First-principles data

With BEEF-vdW, we obtain for PdNiGa (space group No. 129) a DOS near E_F (about ±0.2 eV) of 0.555 states/eV per atom.
With DFT-r2SCAN, we obtain for Ba2SH2 (space group No. 164) a CBM effective mass of 0.70 m0.
Calculations on MgMo2Pt3 (space group P4/mmm) with DFT-HSE06 yield an average volume per atom of 15 Å^3/atom.
Calculations on ZrNbAl4 (space group No. 191) with DFT-r2SCAN yield a DOS near E_F (about ±0.4 eV) of 0.706 states/eV per atom and a maximum phonon frequency at Γ (simulation cell) of 405.0 cm^-1.
With DFT-HSE06, we obtain for V2CuAl (space group No. 139) a computed electronic band gap of 0.0 eV.
With DFT-PBEsol, we obtain for CdMgSSe (space group P3m1) a heat of formation of -0.9 eV atom⁻¹.
Calculations on ZrCu2Ga2 (space group No. 139) with DFT-HSE06 (remark: without LO-TO splitting) yield an ω_max(Γ) of 290 cm^-1.
Calculations on Mg2Hg4Se5Te (space group P3m1) with DFT-PBEsol yield a wavenumber of the lowest-lying optical phonon at the Brillouin zone centre (negative if imaginary) of 15.04 cm^-1.
Calculations on LaAu2AgGa2 (space group No. 164) with DFT-HSE06 (remark: doubtful: it includes the strain energy of another functional's geometry) yield a heat of formation of -0.6 eV atom⁻¹.
Calculations on Cs2NaYCl6 (space group No. 225) with rSCAN yield a computed min. direct gap of 5.612 eV.
With rVV10, we obtain for CrSeTe (space group No. 156) a magnetic moment per atom of 0.8 Bohr magnetons per atom.
With DFT-PBEsol, we obtain for InAl3P2Sb2 (space group No. 8) (+2% (001) biaxial strain, out-of-plane dimension fixed) (remark: without LO-TO splitting) an ω_max(Γ) of 399 cm^-1.
Calculations on fluorite-type PtAl2 (-2.4% [001] uniaxial strain) with DFT-r2SCAN yield a computed electronic band gap of 0.0 eV. In experiments on unstrained PtAl2 (Fm-3m), the band gap is 0 eV (a metal, no gap).
With DFT (LDA), we obtain for In4NAs3 (space group No. 156) an average volume per atom of 24 Å^3/atom.
With DFT-PBEsol, we obtain for HfZrSnC (space group No. 186) a ρ(300 K) of 17 μΩ·cm.
Calculations on B2NSb (space group I-42d) with WC yield an average volume per atom of 11 Å^3/atom.
With DFT-PBEsol, we obtain for MgZn2S2Se (space group No. 156) ((0001) biaxial strain, ε = +0.5%) an average volume per atom of 22 Å^3/atom.
Calculations on SiTeS (space group No. 46) with optPBE-vdW yield a heat of formation of -0.4 eV atom⁻¹.
Calculations on KSeO4 (space group No. 2) with DFT-HSE06 yield a computed electronic band gap of 5.7 eV.
With PET-OMAD-S (machine-learned potential), we obtain for Cd5HgS4Se2 (space group No. 164) a wavenumber of the lowest-lying optical phonon at the Brillouin zone centre (negative if imaginary) of -68.94 cm^-1.
Calculations on GaPd2Cu (space group No. 225) with PBEsol+DMFT yield a largest local d moment surviving at long times in the paramagnet of 0.017 μB, a highest instantaneous on-site magnetic moment of the d electrons of 0.690 μB and a m*/m_band of 1.017.
Calculations on half-Heusler TaIrGe ((110) biaxial strain, ε = +1.6%) with DFT-r2SCAN yield an average volume per atom of 18 Å^3/atom.
Calculations on Tl3VSe4 (space group No. 217) (+4.5% (111) biaxial strain, out-of-plane dimension fixed) with DFT-HSE06 yield a computed electronic band gap of 2.4 eV.
With optB88-vdW, we obtain for RuPdAs (space group No. 216) a DOS near E_F (about ±0.2 eV) of 0.516 states/eV per atom and a mean carrier speed at the Fermi energy of 5.692 10⁵ m/s.